Computed values

compound  symmetry  system  method  remark  result
AuAsTe  Pca21, #29  conduction-band electrons  r2SCAN with spin–orbit coupling  The undoped crystal's own electrons and holes change the coefficient by 10 μV/K or more up to 10¹⁸ per cm³ at 600 K and up to 10¹⁹ at 900 K, and the second set's often at heavier doping and lower temperature too. Those values hang on the gap, and on giving electrons and holes the same relaxation time. r2SCAN usually makes a gap too narrow. HSE06 gives these bands a gap of 0.72 eV  S at carrier concentration 1e+18 cm⁻³ and T = 900 K -91 μV/K; S at carrier concentration 1e+19 cm⁻³ and T = 900 K -274 μV/K; S at carrier concentration 1e+20 cm⁻³ and T = 900 K -243 μV/K; S at carrier concentration 1e+21 cm⁻³ and T = 900 K -121 μV/K
Cu2HgSiS4  I-42m, #121  conduction-band electrons  r2SCAN with spin–orbit coupling  The undoped crystal's own electrons and holes change the coefficient by 10 μV/K or more up to 10¹⁸ per cm³ at 900 K, and the second set's often at heavier doping and lower temperature too. Those values hang on the gap, and on giving electrons and holes the same relaxation time. r2SCAN usually makes a gap too narrow. HSE06 gives these bands a gap of 1.56 eV  S at carrier concentration 1e+18 cm⁻³ and T = 900 K -311 μV/K; S at carrier concentration 1e+19 cm⁻³ and T = 900 K -275 μV/K; S at carrier concentration 1e+20 cm⁻³ and T = 900 K -153 μV/K
tetragonal Cu2S  -  conduction-band electrons  r2SCAN with spin–orbit coupling  The undoped crystal's own electrons and holes change the coefficient by 10 μV/K or more up to 10¹⁸ per cm³ at 900 K, and the second set's often at heavier doping and lower temperature too. Those values hang on the gap, and on giving electrons and holes the same relaxation time. r2SCAN usually makes a gap too narrow. HSE06 gives these bands a gap of 1.73 eV  S at carrier concentration 1e+18 cm⁻³ and T = 900 K -445 μV/K; S at carrier concentration 1e+19 cm⁻³ and T = 900 K -318 μV/K; S at carrier concentration 1e+20 cm⁻³ and T = 900 K -172 μV/K; S at carrier concentration 1e+21 cm⁻³ and T = 900 K -110 μV/K
Cu2CdGeTeS3  Cm  electrons  r2SCAN with spin–orbit coupling  The undoped crystal's own electrons and holes change the coefficient by 10 μV/K or more up to 10¹⁸ per cm³ at 600 K and up to 10¹⁹ at 900 K, and the second set's often at heavier doping and lower temperature too. Those values hang on the gap, and on giving electrons and holes the same relaxation time. r2SCAN usually makes a gap too narrow. HSE06 gives these bands a gap of 1.17 eV  S at carrier concentration 1e+18 cm⁻³ and T = 900 K -219 μV/K; S at carrier concentration 1e+19 cm⁻³ and T = 900 K -231 μV/K; S at carrier concentration 1e+20 cm⁻³ and T = 900 K -135 μV/K
Zr2Al4C5  R-3m, #166  conduction-band electrons  HSE06 with spin–orbit coupling  -  S at carrier concentration 1e+18 cm⁻³ and T = 900 K -21 μV/K; S at carrier concentration 1e+19 cm⁻³ and T = 900 K -21 μV/K; S at carrier concentration 1e+20 cm⁻³ and T = 900 K -22 μV/K; S at carrier concentration 1e+21 cm⁻³ and T = 900 K -25 μV/K
In5As3Se3  Pmm2, #25  hole transport  r2SCAN with spin–orbit coupling  The undoped crystal's own electrons and holes change the coefficient by 10 μV/K or more up to 10¹⁹ per cm³ at 600 K and up to 10¹⁹ at 900 K, and the second set's often at heavier doping and lower temperature too. Those values, of which some even have their sign reversed, hang on the gap, and on giving electrons and holes the same relaxation time. r2SCAN usually makes a gap too narrow. HSE06 gives these bands a gap of 0.85 eV  S at carrier concentration 1e+18 cm⁻³ and T = 900 K -190 μV/K; S at carrier concentration 1e+19 cm⁻³ and T = 900 K 161 μV/K; S at carrier concentration 1e+20 cm⁻³ and T = 900 K 261 μV/K; S at carrier concentration 1e+21 cm⁻³ and T = 900 K 96 μV/K
Na2S·5H2O  Cmcm, #63  hole transport  r2SCAN with spin–orbit coupling  The holes are so heavy that they may hop rather than move in bands, which the calculation assumes  S at carrier concentration 1e+18 cm⁻³ and T = 900 K 850 μV/K; S at carrier concentration 1e+19 cm⁻³ and T = 900 K 651 μV/K; S at carrier concentration 1e+20 cm⁻³ and T = 900 K 452 μV/K; S at carrier concentration 1e+21 cm⁻³ and T = 900 K 253 μV/K
Sr2SnO2Se2  C2/m, #12  conduction-band electrons  r2SCAN with spin–orbit coupling  -  S at carrier concentration 1e+18 cm⁻³ and T = 900 K -762 μV/K; S at carrier concentration 1e+19 cm⁻³ and T = 900 K -564 μV/K; S at carrier concentration 1e+20 cm⁻³ and T = 900 K -366 μV/K; S at carrier concentration 1e+21 cm⁻³ and T = 900 K -174 μV/K
BaAg2SnSe4  I222, #23  hole transport  HSE06 with spin–orbit coupling  -  S at carrier concentration 1e+18 cm⁻³ and T = 900 K 498 μV/K; S at carrier concentration 1e+19 cm⁻³ and T = 900 K 318 μV/K; S at carrier concentration 1e+20 cm⁻³ and T = 900 K 142 μV/K
C2H8NNaO6P2  P-1, #2  conduction-band electrons  r2SCAN with spin–orbit coupling  -  S at carrier concentration 1e+18 cm⁻³ and T = 900 K -608 μV/K; S at carrier concentration 1e+19 cm⁻³ and T = 900 K -410 μV/K; S at carrier concentration 1e+20 cm⁻³ and T = 900 K -218 μV/K; S at carrier concentration 1e+21 cm⁻³ and T = 900 K -58 μV/K
La2GeI2  R-3m  holes  HSE06 with spin–orbit coupling  -  S at carrier concentration 1e+18 cm⁻³ and T = 900 K -216 μV/K; S at carrier concentration 1e+19 cm⁻³ and T = 900 K 15 μV/K; S at carrier concentration 1e+20 cm⁻³ and T = 900 K 364 μV/K; S at carrier concentration 1e+21 cm⁻³ and T = 900 K 192 μV/K
BaY2O4  Pnma  holes  HSE06 with spin–orbit coupling  -  S at carrier concentration 1e+18 cm⁻³ and T = 900 K 814 μV/K; S at carrier concentration 1e+19 cm⁻³ and T = 900 K 616 μV/K; S at carrier concentration 1e+20 cm⁻³ and T = 900 K 418 μV/K; S at carrier concentration 1e+21 cm⁻³ and T = 900 K 224 μV/K